DFT results

Within r²SCAN, C3Ge2Si5 (Imm2, orthorhombic) is found to have a density of states N(E) averaged over approximately EF ± 0.2 eV of 0.109 states/eV per atom. Within GGA-PBE, B2C2Cd3Si3 (P-6m2, hexagonal) is found to have a density of states N(E) averaged over approximately EF ± 0.2 eV of 0.257 states/eV per atom.